Computed values

hafnium (P63/mmc, no. 194), substitutional Re atom; r²SCAN; magnetic moment of Re 0 μB; relaxation volume -8.0 Å³; shortest Re-Hf distance 2.74 Å